Simulation summary

[r2SCAN meta-GGA] NbPtSi [Pnma]: nearest-neighbour bond length d(Pt–Si) = 2.40 Å, nearest-neighbour bond length d(Nb–Si) = 2.66 Å
[r2SCAN+U] CoCuYBaO₅ [P4/nmm, #129]: valence-band separation E_v1 − E_v2 within the VBM spin channel = 0.00 eV
[r2SCAN+U] A-site-ordered perovskite Fe₄Cu₃LaO₁₂: m_e* (DOS) = 29 m_e, effective conduction band density of states (300 K) = 3.9e+21 cm⁻³, energy difference from the first conduction band to the next with the same spin = 0.00 eV, hole effective mass m_p* = 2.2 m_e, valence-band density-of-states effective mass = 5.3 m_e, effective density of states at the valence band edge at 300 K = 3.1e+20 cm⁻³
[r2SCAN+rVV10] C₇H₅N₅ [P2₁/m, #11]: m_e* (DOS) = 8.7 m_e, effective conduction band density of states (300 K) = 6.5e+20 cm⁻³, ΔE to next CB = 0.00 eV, hole effective mass m_p* = 2.8 m_e, valence-band density-of-states effective mass = 3.3 m_e, effective density of states at the valence band edge at 300 K = 1.5e+20 cm⁻³
[r2SCAN meta-GGA] AuMn₄C₂As [P-6m2, #187]: E_form = -0.07 eV per atom
[r2SCAN+rVV10] PuU₂Tl₃Se₆ [C2/m, #12]: E_hull = 3 meV/atom, cohesive energy E_c = 4.52 eV per atom, mass density = 8.36 g cm⁻³, energy of formation including the spin-orbit interaction = -1.207 eV per atom
[r2SCAN+rVV10] CeBr₈ [C2/c, #15]: hole mass 2° off the ab-plane normal = 1.5 m_e, hole effective mass along the b axis = 9.6 m_e, effective mass of holes at 2° to the a-axis = 10 m_e
[r2SCAN+rVV10] Sn₂BiTe₄ [Fdd2, #43]: average Bader volume of Bi = 26.8 Å3, average Bader volume of Sn = 24.5 Å3, average Bader volume of Te = 41.3 Å3